Calculated properties

- rhodium [Fm-3m], [001]-oriented step edge on the (110) face, non-reconstructed (430) vicinal slab, 1 ML step height, 9.3 Å terrace width: r2SCAN+rVV10 on rescaled PBEsol geometries (remark: run without spin, though a magnetic state lies lower; rough, as it depends on the slab's thickness; such dipoles came out smaller than the few measured ones) electric dipole moment of one repeat length of step (positive for work function change ΔΦ < 0) 0.012 D
- TiN [Fm-3m], open step along [11-2] on the Ti-ended (111) surface, unreconstructed, one layer high, from the vicinal (7 11 9) surface with terraces 13.4 Å wide, second lowest-energy edge termination in PBEsol at midway chemical potentials, whose least coordinated atom is Ti with 2 neighbours, stoichiometric: GGA-PBEsol (remark: such dipoles came out smaller than the few measured ones) electric dipole moment of one repeat length of step (positive for work function change ΔΦ < 0) 1.042 D
- tungsten [Im-3m], [010]-oriented step edge on the (100) face, non-reconstructed (501) vicinal slab, 1 ML step height, 7.9 Å terrace width: r2SCAN+rVV10 on rescaled PBEsol geometries (remark: such dipoles came out smaller than the few measured ones) electric dipole moment of one repeat length of step (positive for work function change ΔΦ < 0) 0.069 D
- NiSi2, open step along [11-2] on the (111) surface, fluorite structure, unreconstructed, terrace ending in a whole Si-Ni-Si layer, one layer high, from the vicinal (375) surface with terraces 9.5 Å wide, third lowest-energy edge termination in PBEsol at midway chemical potentials, whose least coordinated atom is Ni with 4 neighbours, with 1 fewer Si atom per period than the crystal and its terraces would have: LDA on rescaled PBEsol geometries (remark: rough, as it depends on the slab's thickness; such dipoles came out smaller than the few measured ones) electric dipole moment of one repeat length of step (positive for work function change ΔΦ < 0) -0.096 D